Calculated properties

crystal, space group, functional, remark, "E_mix (ref. RbMgH₂F and RbMgH₂Cl, both P4/mmm) [meV per atom]"
tetragonal Rb₂Mg₂H₄ClF, I4/mmm, HSE06, doubtful: the cell and its end members may not have kept one structure, 22.00